Simulation summary

crystal; case; method; remark; work function [eV]
NiTe (nickel(II) telluride); sheet, bilayer, one layer rotated by 180°, Te over deeper-lying Te; vdW-DF2; doubtful; 5.00
Mn2 S1 Se2; sheet, bilayer, parallel stacking, Se over S; r2SCAN+rVV10; -; 5.69
Ni2 Sn1 Te2; sheet; TM; -; 4.95
As1 Co2 Te2; sheet, 2L, θ = 180°, Te atop Co; OFR2; -; 4.60
As1 Se3 Sn1; sheet, parallel-stacked bilayer, Se on top of Se; r2SCAN+D3(BJ); -; 5.16
Pb1 Se2 Zn1; sheet, bilayer, 0° twist, Se at the hollow site; mBEEF; doubtful; 2.74
S2 Sn1 Zn1; sheet, 2L, θ = 180°, S atop S; LDA; doubtful; 3.65
Ga1 Ni3 Te2; sheet, 2L, θ = 180°, Te atop Ni; HISS; doubtful; 4.69